TASK run on interstitial C near the interface of SiO2 on 4H-SiC(1-100), 5.7 Å into the amorphous SiO2 from interface 1, bonded to 1 O + 1 Si at charge +2, bonded to 1 O + 2 Si at charge -2 (remark: one site in one model; includes a wider rearrangement of the stack; its depth differs with its charge; the same calculation in HSE06 missed its lab check) finished: transition level above valence band of 4H-SiC (+2/0) = 0.28 eV